First-principles data

CaYAgZn (space group F-43m, #216); vdW-DF-C09; V/N: 22 Å3/atom
Cd4Hg2Se2TeS3 (space group C2, #5); Stillinger-Weber (force field); aggregate shear-wave velocity VS: 2.116 km/s; ΘD (elastic): 233.3 K
PdRuGe (space group P6_3/mmc, #194); DFT-r2SCAN; theoretical VBM–CBM gap: 0.0 eV
VIr2Zn (space group P4/mmm, #123), at 2 GPa; DFT-PBEsol (remark: without LO-TO splitting); highest Γ-point phonon frequency: 297 1/cm
TaIr4Al5 (space group P4/mmm, #123); DFT-PBEsol; B0: 222 GPa
YSc2N (space group R-3m, #166); rev-vdW-DF2; V/N: 19 Å3/atom
Al4AsSb3 (space group P3m1, #156), +1.5% [0001] uniaxial strain; DFT-HSE06; theoretical smallest direct gap: 0.926 eV
HfZr2Co3Ni3Ga3 (space group Imm2, #44); DFT-PBEsol; ΔHf: -0.5 eV/atom
SrBi2SnO6 (space group R3, #146), at 4 GPa; evGW@r2SCAN; theoretical VBM–CBM gap: 4.4 eV
PtCu4 (space group I4/m, #87); DFT-PBEsol; V/N: 12 Å3/atom
Mg2ScCu3 (space group P4/mmm, #123); DFT-PBEsol; B0: 80 GPa
W2IrNi (space group Pmmm, #47); DFT-r2SCAN; V/N: 14 Å3/atom